ordered Mg<sub>0.75</sub>Zn<sub>0.25</sub>Te (P-4m2, No. 115); r²SCAN+rVV10; formation energy -0.9 eV atom⁻¹
Ir1 S1 Sn1 (P2<sub>1</sub>/c, No. 14); DFT-r2SCAN; net spin moment 0.0 Bohr magnetons per atom
LiBa4CuO4(CO3)2 (I-42m); r²SCAN+U; K<sub>0</sub> 77 GPa
Ca1 Mg1 O6 Sr1 W1 (Pc, No. 7), (10-1)-oriented surface; DFT-r2SCAN; surface energy γ 1.3 J/m^2
Be1 Ge2 N4 Zn1 (I-4, No. 82); DFT-HSE06; HSE06 Fermi surface complexity factor for electrons 1; minimum eigenvalue of the electron effective mass tensor at the HSE06 level 0.28 mₑ; HSE06 electron effective mass along the heaviest direction 0.29 mₑ; HSE06 minimum direct CB1–CB2 splitting near the CBM 0.68 eV; assured N<sub>v</sub>*K* for electrons (HSE06) 1; assured conduction-band density of states effective mass at the HSE06 level 0.28 mₑ
Ag2 As1 O6 V1 (P-1, No. 2); DD-r²SCANH with spin-orbit coupling; theoretical energy band gap 3.4 eV
Ge1 N3 Sr3 (R-3, No. 148), (01-12)-oriented surface; DFT-r2SCAN; surface energy γ 0.8 J/m^2
Ga3 Mn5 (P4/mmm, No. 123); DFT-r2SCAN; K<sub>0</sub> 72 GPa
Al1 In3 Mn3 Ni9 (Pm-3m, No. 221); DFT-r2SCAN; maximum local moment m<sub>max</sub> 3.74 μB; net magnetization 0.87 T; spin polarization ratio at the Fermi energy (absolute value) 49 %
CaGa4 (I4/mmm), (110) surface; DFT-r2SCAN; workfunction 3.9 eV
Bi12 Fe1 O28 Ta3 (P1, No. 1), gap: HSE06, wavelength: 589, thickness: 500; an independent-particle absorption spectrum (r²SCAN, shifted to HSE06's gap); theoretical offset of the absorption edge above E<sub>g</sub> 0.16 eV; index of refraction at 589 nm 2.49; birefringence at 589 nm 0.051
ordered PbSe<sub>0.25</sub>S<sub>0.75</sub> (R-3m, No. 166); G0W0 from r²SCAN (with r²SCAN's spin-orbit coupling added); theoretical lowest direct energy gap at the G0W0 level including spin–orbit interaction 0.45 eV; smallest vertical gap minus band gap by single-shot GW including spin-orbit effects 0.00 eV